Computed values

Task: estimate the B3PW91 result for Sb2AsS2 (space group C2/m, No. 12).
Answer: calculated width of the largest electronic gap close to EF 0.994 eV and calculated energy separation between the highest filled and lowest empty states 0.994 eV

Q: What does mBJ give for Ga2Si2O7 (space group C2/m, No. 12)?
A: The calculated width of the largest electronic gap close to EF is 6.017 eV and the calculated energy separation between the highest filled and lowest empty states is 6.017 eV.

Q: What does DFT-r2SCAN give for Cl substituting for N in AlN (space group Fm-3m) (6.25% Cl)?
A: The a-axis length is 4.129 Å, the average nearest-neighbor distance at the 6-coordinate dopant site is 2.252 Å and the volume change per atom is 6.928 %.

Task: estimate the WC result for Au4Cu3In (space group Fmmm, No. 69).
Answer: average DOS within approximately ±0.4 eV of the Fermi level 0.308 states/eV per atom